First-principles data

γ-TiAl (P4/mmm)
functional: RPBE + Boltzmann transport
remark: the same calculation in r2SCAN missed its lab check
electron-phonon resistivity at 373 K along [100]: 21.6 uOhm cm
ρph along the c axis at 373 K: 38.5 uOhm cm
average electrical resistivity over crystal directions at 373 K, phonon scattering only: 25.3 uOhm cm